Simulation summary

Crystal & Symmetry & Functional & Result \\
\hline
Li$_{4}$CoAlO$_{6}$ & C2 & r2SCAN+U & electron effective mass for density of states calculations 9.9 mₑ; electron effective density of states (Nc) at 300 K 7.8e+20 cm^-3; ΔE to next CB (same spin) 0.01 eV; m$_{h}$ 3.4 mₑ; hole density-of-states effective mass 5.3 mₑ; effective DOS N$_{v}$ (T = 300 K) 3e+20 cm^-3 \\
Y$_{8}$AsP$_{4}$S$_{3}$ & R$\bar{3}$m & r2SCAN & optical reflectivity R at 450 nm 28 %; optical reflectivity R at 550 nm 23 %; optical reflectivity R at 633 nm 18 %; optical reflectivity R at 650 nm 16 % \\